{"compound": "LaB₂C₄", "space_group": "C2/c, monoclinic", "method": "PBEsol, at 300 K with vibrations", "finite-temperature volume V at 300 K (DFT-PBEsol, vibrations included) [Å³ per atom]": 12.00}